Calculated properties

Within PBEsol, HfZrTi2Ge4Si4 (C2) is found to have a mean distance from Hf to its 10 nearest neighbours of 2.780 Å and a mean distance from Zr to its 10 nearest neighbours of 2.786 Å. HfZr3Ge4Si4 (C222) was studied in PBEsol, where its mean distance from Hf to its 10 nearest neighbours equals 2.838 Å.